Calculated properties

With PBE+D3(BJ), we obtain for an ultrathin sheet of Sb4SSeTe4 [Cm, No. 8] (2-layer-thick film) (remark: doubtful) an EA of 5.09 eV.
With PBEsol, we obtain for the (010) facet of AuAlC2N4 [C2/m, No. 12] (7.9 Å thick layer) an EA of 3.30 eV.